Computed values

r²SCAN predicts that a dilute Al solute in Mn6Ge2B [P-62m] (remark: it replaces Ge; with a chemical potential of -0.48 eV for the replaced atom) has a solution enthalpy referenced to the pure solute element of -0.12 eV. HSE06 predicts that the (001) face of Sr6Mg7H26 (strontium magnesium hydride) [C2/m] (outermost layer 2 H, subsurface 2 Mg, from the bulk band edges) has a CBM depth below vacuum of 1.85 eV. DD-RSH-CAM predicts that a potassium interstitial defect in monoclinic zirconium oxide [P21/c] (remark: further charges may be stable) has an E(0/+1) - E_VBM of 5.46 eV and an E_CBM - E(0/+1) of 0.82 eV. HSE06 predicts that germanium at the silicon position in 4H-carborundum (remark: shallow levels aren't counted) has a charge state stable across the entire band gap of 0 e.